First-principles data

Task: estimate the DFT-HSE06 result for AlAuSe₂ in No. 84 (lattice fixed to that of AgAlSe₂).
Answer: computed band gap E_g 3.72 eV

Task: estimate the DFT-PBEsol result for Hf₂GeN in No. 194 (+1.2% equibiaxial strain in (0001)).
Answer: computed band gap E_g 0.00 eV

Q: What does HSE03 give for Ag₃CuTi₂ in No. 187 (-1.5% equibiaxial strain in (112̄0))?
A: The computed band gap E_g is 0.00 eV.

Q: What does HSEsol give for Al₃Cd₃Sb₃SO₂ in No. 8?
A: The computed band gap E_g is 0.00 eV.

Q: What does DFT-HSE06 give for In₂Bi₂S₅O in No. 1 (-1.5% equibiaxial strain in (010))?
A: The computed band gap E_g is 1.92 eV.

Task: estimate the GW (G₀W₀@HSE06) result for ZnRbSb in No. 187 (lattice fixed to that of KZnSb).
Answer: computed band gap E_g 1.52 eV

Q: What does DFT-r2SCAN give for La₄CS₂ in No. 65?
A: The computed band gap E_g is 0.00 eV.

Task: estimate the M08-SO result for Sr₂CoI₆ in No. 12.
Answer: computed band gap E_g 4.71 eV